At the HSE06 ΔSCF on r2SCAN+rVV10 geometries level, a surface O atom (bonded to 2 H and 2 La; donating an H bond to F, donating an H bond to O; 0.1 Å above the adsorbate-free surface's top heavy atom) beside reacted HF (split into F (on La) and H (on O)) on hexagonal La₂O₃(0001) hydroxylated to 10.0 OH groups/nm² (θ = 0.83 nm⁻²) (remark: its lab check passed, but had no case like this; one of several forms of this termination; the surface is metastable, as it has a lower form; other products may be lower; a little less sure, as it converged slowly) shows an O 1s binding energy (referenced to the vacuum level of the adsorbate-free surface, calibrated to one measured line) of 536.25 eV.